Simulation summary

With LDA, we obtain for Ga3AlN4 in Pmc21 a cell volume per atom of 10.9 Å^3/atom.
With PET-MAD-S 1.6 (machine-learned potential), we obtain for LiAgCl2 in Pmmn a cell volume per atom of 19.4 Å^3/atom.